Formula & Space group & Case & Theory & Remark & Emission FWHM at 0 K for hole capture in charge state -3 [eV] \\
\hline
monoclinic hafnium(IV) oxide & No. 14 & Mg$_\text{Hf}$-Ti$_\text{Hf}$ complex, M$_{tot}$ = 0 μ_B at q = -2, M$_{tot}$ = 1 μ_B at q = -3 & hybrid DFT (HSE06) & the pair isn't bound at some charges; the host also self-traps holes; such values missed their lab check & 0.57 \\